DFT results

crystal & space group & system & theory & result \\
\hline
Y3HfN4 & Cmmm & - & r²SCAN & calculated density 7.60 g cm⁻³; energy above the convex hull of competing phases 10 meV per atom; atomisation energy per atom 6.70 eV/atom; Fermi-level density of states 0.14 per eV per atom \\
La3ScO6 & R-3 & (21-31) facet & r²SCAN & surface energy 0.99 J/m² \\